Calculated properties

TiTaGe2Si2(100) (space group #5), slab thickness = 6.4 Å by rev-vdW-DF2 → DOS near EF (about ±0.2 eV) 0.536 states/eV per atom
cubic V4GaS8(001), slab thickness = 9.6 Å by WC → DOS near EF (about ±0.2 eV) 0.536 states/eV per atom, spin polarisation of the electronic states near the Fermi level 2.29 %, maximum atom-resolved spin moment 0.927 μB
1T-LiTiS2 (space group P-3m1), (10-10) surface, 14.7 Å film by r2SCAN → DOS near EF (about ±0.2 eV) 0.507 states/eV per atom
TaW2, (10-10) film, ~8 Å thick ({211} of the parent cubic lattice), outermost W replaced by Re by r2SCAN → DOS near EF (about ±0.2 eV) 0.809 states/eV per atom
PtAgCu2(110) (space group #25), slab thickness = 4.4 Å by LDA (remark: doubtful) → DOS near EF (about ±0.2 eV) 0.481 states/eV per atom
ScRu, (110) film, about 9 Å thick by r2SCAN (remark: doubtful: the average over energy may be far from the value at the Fermi level itself, and can even change the other way) → DOS near EF (about ±0.2 eV) 0.798 states/eV per atom
VPBr (space group #156), sheet, 3-layer by optB88-vdW → DOS near EF (about ±0.2 eV) 0.782 states/eV per atom, spin polarisation of the electronic states near the Fermi level 99.32 %, maximum atom-resolved spin moment 0.989 μB
hcp Cu (space group #194) by vdW-DF-cx → DOS near EF (about ±0.2 eV) 0.333 states/eV per atom, average Fermi velocity 9.632 10⁵ m/s
RuCuAg(100) (space group #107), slab thickness = 6.6 Å by PBEsol → DOS near EF (about ±0.2 eV) 0.762 states/eV per atom
NbMo2S3Se3 (space group #8), sheet, 1-layer by LDA → DOS near EF (about ±0.2 eV) 0.440 states/eV per atom
ordered Ta0.5Nb0.5P(100) (space group #44), slab thickness = 10.0 Å by PBEsol → DOS near EF (about ±0.2 eV) 0.508 states/eV per atom
rock-salt ZrN(001), slab thickness = 9.1 Å by r²SCAN+rVV10 → DOS near EF (about ±0.2 eV) 0.488 states/eV per atom